{"compound": "La2IrO6", "space_group": "P21/c", "method": "r2SCAN meta-GGA", "free path beyond which half of the heat is carried at 300 K by the Boltzmann equation in r2SCAN [nm]": 37.3, "share of the heat-carrying phonons' scattering that is by four-phonon collisions at 300 K by the Boltzmann equation in r2SCAN [%]": 4.3, "share of the lattice thermal conductivity in r2SCAN at 300 K that is left in grains of 50 nm [%]": 58}